DFT results

hybrid DFT (HSE06) run on MgTiNi4 (F-43m), Au substituting for Ni, 1 in 16 finished: D(E) averaged from about 0.4 eV below to about 0.4 eV above E_F = 0.553 states/eV per atom
DFT-PBEsol run on Ba8Bi5Se (I-4, tetragonal), neutral bismuth vacancy (V_{Bi}) (site 2 of 2), supercell of 28 atoms finished: D(E) averaged from about 0.4 eV below to about 0.4 eV above E_F = 0.142 states/eV per atom